compound	space group	case	theory	result
Au2Ge2BiSb	Pm	+1% [001] uniaxial strain	DFT (r2SCAN)	electronic density of states near the Fermi level (within about 0.2 eV) 0.436 states/eV per atom
Ge2Pb7C	R3m	-	HSEsol	electronic density of states near the Fermi level (within about 0.2 eV) 0.193 states/eV per atom
AgAl4	R-3m	-	HISS	electronic density of states near the Fermi level (within about 0.2 eV) 0.275 states/eV per atom
Pd2Ni2GeSi	P4mm	-	PBEsol+SOC	electronic density of states near the Fermi level (within about 0.2 eV) 0.157 states/eV per atom
kotulskite (PdTe)	P63/mmc	-0.5% biaxial strain in the (0001) plane	N12	electronic density of states near the Fermi level (within about 0.2 eV) 0.506 states/eV per atom; ⟨v_F⟩ 5.893 10⁵ m/s; E_strained − E_unstrained 0.657 meV/atom; half-trace of the in-plane stress tensor (compression negative) -0.869 GPa
CaLa2Ga3	P4/mmm	-	OFR2	electronic density of states near the Fermi level (within about 0.2 eV) 0.725 states/eV per atom
MoTaAlC	P63mc	-	r2SCAN+SOC	electronic density of states near the Fermi level (within about 0.2 eV) 0.395 states/eV per atom
Zr2SnSe3Te3	P3m1	keeping the Zr2TiSe3Te3 lattice	rVV10	electronic density of states near the Fermi level (within about 0.2 eV) 0.418 states/eV per atom
HfTiSe2Te2	P-3m1	+0.5% uniaxial strain along [11-20]	rVV10	electronic density of states near the Fermi level (within about 0.2 eV) 0.519 states/eV per atom; E_strained − E_unstrained 0.140 meV/atom; uniaxial stress (+ tensile, − compressive) 0.390 GPa
FePt2Ni	P4/mmm	-	hybrid DFT (HSE06)	electronic density of states near the Fermi level (within about 0.2 eV) 0.249 states/eV per atom; spin polarisation of the electronic states near the Fermi level -45.32 %; maximum spin magnetic moment on a single atom 3.740 μ_B
CrB	Cmcm	+1.2% shear strain between [100] and [010]	SCAN+rVV10	electronic density of states near the Fermi level (within about 0.2 eV) 0.592 states/eV per atom; ⟨v_F⟩ 3.649 10⁵ m/s; E_strained − E_unstrained 0.860 meV/atom; shear stress component 2.801 GPa
Y2Zn3Al	Cm	-	DFT-PBEsol	electronic density of states near the Fermi level (within about 0.2 eV) 0.559 states/eV per atom; shear modulus (VRH average) 48.43 GPa; VRH Young's modulus 119.8 GPa; free-carrier plasma energy averaged over all directions 3.444 eV; bulk resistivity × MFP, directional mean 18.23 10⁻¹⁶ Ω m²; Poisson's ratio (Voigt–Reuss–Hill average) 0.237